Simulation summary

Task: estimate the HSE06+D3 result for a sheet of ZrTeS4 (P2/m) (4 layers).
Answer: theoretical energy gap 1.61 eV

Q: What does DFT-HSE06 give for the (100) surface of Zr2PtSi2 (Immm) (5.7 Å film)?
A: The theoretical energy gap is 0.00 eV.

Q: What does TPSS give for PbSnSSe (No. 11)?
A: The theoretical energy gap is 0.59 eV.

Q: What does DFT-HSE06 give for Ba3RhC3N3 (0001) (No. 176) (5.7 Å film)?
A: The theoretical energy gap is 0.53 eV.

Task: estimate the DFT-HSE06 result for the (100) surface of Hg2ZnTe3 (I-4m2) (4.5 Å film).
Answer: theoretical energy gap 2.11 eV

Task: estimate the HLE16 result for Cu3AgCd2I8 (No. 5).
Answer: theoretical energy gap 2.82 eV

Q: What does DFT-HSE06 give for LaZnAl (110) (No. 12) (11.8 Å film)?
A: The theoretical energy gap is 0.00 eV.

Q: What does r2SCAN+SOC give for HfCu2Si2 (100) (No. 139) (3.7 Å film)?
A: The theoretical energy gap is 0.00 eV.

Task: estimate the vdW-DF-cx result for Rh7In3 (No. 12).
Answer: theoretical energy gap 0.00 eV

Task: estimate the HSE03 result for a (100)-oriented slab of IrB (about 8 Å thick, with Pt for the outermost Ir).
Answer: theoretical energy gap 0.00 eV

Task: estimate the DFT-HSE06 result for Ir4CoAl5 (110) (No. 123) (8.4 Å film).
Answer: theoretical energy gap 0.00 eV

Q: What does DFT-HSE06 give for UFeSi (Pnma)?
A: The theoretical energy gap is 0.00 eV.